HSE gives PbW2O8 (P2/c) a theoretical VBM–CBM gap of 2.99 eV.
HSE predicts that Zn3SeS2 (Imm2) has a theoretical VBM–CBM gap of 2.92 eV.